DFT results

diamond cubic silicon (Fd-3m), interstitial B atom (B_i), charge 0, spin 1/2, about Cs symmetry, nucleus: Si with 4 Si at 2.35 to 2.36 Å, 5.61 Å from the atom with the most spin, mean of 2 alike by r²SCAN on HSE06 geometries (remark: this charge is never the stable one) -> spin-up minus spin-down electron count in the atom's Voronoi cell 0.021 electrons